Simulation summary

DFT-LDA predicts that MgTe2Zn (Pmn21) (remark: doubtful: it includes the strain energy of another functional's geometry) has a formation energy of -0.59 eV/atom.
DFT-LDA predicts that Se4Sn3Te2 (P3m1) (P = 3 GPa) (remark: doubtful: it relaxed to a cell whose proportions differ from the given one's by over 8%) has a density of states within about 0.2 eV of the Fermi level of 0.423 states/eV per atom.
HSE06 hybrid DFT gives Hf2NbV5S12 (P1) a highest zone-centre vibration of the computed cell of 433.9 cm⁻¹ and an energy of mixing from HfNb3S6 and HfV3S6 in the R-3 structure of 1.530 meV/atom.
r2SCAN meta-GGA predicts that AgBr6GeTl (P312) has a mean electron effective mass of 1.02 m_e.